DFT results

Calculations on MgMo$_{2}$O$_{4}$ in Fd-3m (at 3 GPa) with HSE yield an average DOS within approximately ±0.4 eV of the Fermi level of 0.332 states/eV per atom. Calculations on Zr$_{2}$TiS$_{2}$Se$_{4}$ in P3m1 with LDA yield a cell volume per atom of 21.4 Å³ per atom. With HSE, we obtain for Y$_{4}$RuZn$_{3}$ in P4/mmm (on the lattice of Y4RuCu3) an average DOS within approximately ±0.2 eV of the Fermi level of 0.603 states/eV per atom. With TM, we obtain for PdO$_{2}$F in C222$_{1}$ (remark: doubtful: it includes the strain energy of another functional's geometry) a formation energy from the elements of -0.55 eV atom⁻¹. With PET-OMat-S (machine-learned potential), we obtain for ScCoSi in P4/nmm a lowest optical-branch frequency at the BZ center (negative for an imaginary mode) of 176.5 cm-1. Calculations on Ti$_{2}$InAl in P4/mmm with HSEsol yield a theoretical VBM–CBM gap of 0.00 eV. Calculations on TiTaCu in P4/nmm with r²SCAN yield a cell volume per atom of 15.5 Å³ per atom. Calculations on Ag$_{2}$ZnBr$_{4}$ in I-4 with HSE yield a stiffness matrix element C13 of 8.44 GPa, a stiffness matrix element C33 of 13.41 GPa, a stiffness matrix element C44 of 6.41 GPa, a polycrystalline Poisson's ratio ν (Hill average) of 0.301, a polycrystalline longitudinal sound velocity of 2.038 km/s and an aggregate shear-wave velocity V$_{S}$ of 1.088 km/s. With HSE, we obtain for K4SiGeAs4 in I222 a length of lattice vector a of 6.490 Å, a b-axis lattice constant of 7.044 Å, a c lattice constant of 13.37 Å, a mass density of 3.027 g cm⁻³ and a mean nearest-neighbour (NN) spacing of 2.806 Å. With GGA-PBEsol, we obtain for geversite (PtSb$_{2}$) (-2.25% biaxial strain in the (001) plane) an average DOS within approximately ±0.4 eV of the Fermi level of 0.166 states/eV per atom, a strain energy E$_{s}$ of 19.99 meV per atom and an average of the two in-plane principal stresses (tension taken as positive) of -6.612 GPa. Calculations on KLiTlSb in R3m with PET-OMat-S (machine-learned potential) yield a compression modulus of 14 GPa. With r²SCAN+SOC, we obtain for HfZr$_{5}$As$_{8}$ in I-4 a theoretical VBM–CBM gap of 0.00 eV. With LDA (VWN), we obtain for Y$_{3}$Au$_{2}$ in Cmmm a theoretical VBM–CBM gap of 0.00 eV. With GGA-PBEsol, we obtain for Mg2Zn3O5 in I4/mmm (remark: doubtful: two programs disagree under PBEsol) an average lattice thermal conductivity at 300 K of 12.67 W m-1 K-1, a lattice thermal conductivity perpendicular to the c axis at 300 K of 13.64 W m-1 K-1 and a directionally averaged lattice thermal conductivity at 300 K without isotope scattering of 12.86 W m-1 K-1. With DD-PBE0, we obtain for FrAu3S2 in C2/m a theoretical VBM–CBM gap of 2.85 eV. Calculations on Ag$_{3}$Cu in P6$_{3}$/mmc (on the lattice of Pt3Cu) with HSEsol+SOC yield a theoretical VBM–CBM gap of 0.00 eV. Calculations on NbNiAg in P6$_{3}$/mmc with r²SCAN-L yield a formation energy from the elements of 0.16 eV atom⁻¹. With HSE06+D3, we obtain for Lu$_{2}$H$_{2}$ClI$_{3}$ in P3m1 (remark: without LO-TO splitting) a top zone-centre optical mode of 1035 cm-1. With PET-OMAD-S (machine-learned potential), we obtain for CaPtAl in P-62m a Hill shear modulus of 35.25 GPa, an aggregate Young's modulus Y (VRH) of 93.62 GPa, a stiffness matrix element C11 of 126.4 GPa, a stiffness matrix element C12 of 68.75 GPa, a stiffness matrix element C13 of 70.23 GPa and a stiffness matrix element C33 of 147.3 GPa. With MS2, we obtain for Nb$_{3}$Al$_{5}$ in Cmmm a cell volume per atom of 16.2 Å³ per atom. Calculations on V$_{4}$FeW$_{3}$ in Im-3m with r²SCAN yield an average DOS within approximately ±0.4 eV of the Fermi level of 0.569 states/eV per atom and a maximum zone-centre phonon frequency ω$_{max}$ of the modelled cell of 326.2 cm-1. Calculations on InAlAsBi in P-4m2 with GGA-PBEsol yield a formation energy from the elements of -0.06 eV atom⁻¹. With r²SCAN, we obtain for La2YFe2RuSi6 in C2/m a mass density of 5.762 g cm⁻³, a mean nearest-neighbour (NN) spacing of 2.508 Å, a length of lattice vector a of 6.895 Å, a b-axis lattice constant of 11.86 Å, a c lattice constant of 5.737 Å and an angle β between the conventional lattice vectors a and c of 113.2 deg. Calculations on rhombohedral BiAlO3 in R3c with LAK (remark: doubtful: it includes the strain energy of another functional's geometry) yield a formation energy from the elements of -2.28 eV atom⁻¹.